DFT results

r2SCAN predicts that a neutral native Se interstitial (Se_i) in Nb2Se3 [P-1] (supercell of 30 atoms, under selenium-rich conditions) (remark: doubtful: it includes the strain energy of another functional's geometry) has a ΔEf of 3.10 eV.
r2SCAN predicts that Tl4V2O7 (10-10) [P-3m1] (slab thickness = 15.8 Å) has a calculated Eg (direct) of 2.855 eV.
PBEsol predicts that TaWSi4 [C2/m] has a unit-cell edge length a of 8.612 Å, a cell parameter along the b axis of 3.231 Å, a unit-cell edge length c of 6.474 Å, a calculated density of 9.488 g/cm3, an average nearest-neighbor distance of 2.632 Å and a β angle of the conventional unit cell of 112.0 degrees.
LDA gives InSn3 [I4/mmm] (remark: doubtful: it includes the strain energy of another functional's geometry) a formation energy from the elements of 0.06 eV atom⁻¹.
BLYP gives Nb2O5 (010) [Pmmn] (slab thickness = 6.4 Å) a calculated bandgap energy of 1.96 eV. In the lab, Nb2O5 (phase not stated) shows a band gap of 3.4 eV (n-type).
PBEsol predicts that In2GaP2Sb [P3m1] (remark: doubtful) has an elastic stiffness coefficient c44 of 23.45 GPa, a Poisson's ratio from the Hill-averaged bulk and shear moduli of 0.353 and a Vickers hardness (empirical model) of 2.860 GPa.
LDA+SOC gives a free-standing 2D crystal of ZrSe3 [P21/m] (2 layers thick) a calculated Eg (direct) of 0.436 eV.
PBE gives a (0001) surface slab of Cu (thickness ≈ 8 Å) an E_vac − EF of 4.89 eV.
r2SCAN predicts that a Hg atom occupying a Tl lattice site (Hg_Tl) in ScTlS2 [P63/mmc] (substituted fraction x = 1/8) has a substitution energy of 1.42 eV.
vdW-DF-C09 predicts that L11 NiCu (10-10) (slab thickness = 5.0 Å) has an electronic density of states near the Fermi level (within about 0.2 eV) of 1.336 states/eV per atom.
MACE-MPA-0+D3(BJ) (machine-learned potential) gives Mg2CdZnO4 [P3m1] a VRH shear modulus G of 30.50 GPa, a Hill-averaged Young's modulus of 84.08 GPa, an elastic stiffness coefficient c11 of 158.2 GPa, an elastic stiffness coefficient c12 of 90.83 GPa, an elastic stiffness coefficient c13 of 91.92 GPa and an elastic stiffness coefficient c33 of 172.9 GPa.
r2SCAN predicts that NaBiF4 (11-20) [R-3m] (slab thickness = 8.0 Å) has a surface formation energy of 0.30 J/m².
vdW-DF-cx predicts that Ga2AlAs2Sb (100) [I-4m2] (slab thickness = 8.4 Å) has an ionization potential of 4.73 eV.
PBEsol predicts that HfNbTi2O8 [Cmm2] has a cell volume per atom of 11.2 Å³/atom.
r2SCAN predicts that the (110) surface of FeCo2Ni3 [P4mm] (5.2 Å film) has an electronic density of states near the Fermi level (within about 0.2 eV) of 0.878 states/eV per atom, a spin polarization near the Fermi level of -68.96 % and a largest local magnetic moment (spin contribution) of 3.129 Bohr magnetons.
PBEsol predicts that a C atom occupying a N lattice site (C_N) in Ge3N4 [I-43d] (substituted fraction x = 1/16) has a substitution energy of 2.52 eV.